| formula | case | method | remark | mean separation of the defect's boron atom from 2 neighbouring nitrogen atoms [Å] |
|---|---|---|---|---|
| wurtzite GaN | As_N–B_Ga center, C1 geometry, q = +4 | PBEsol at r2SCAN's lattice | further local modes may be missing | 1.461 |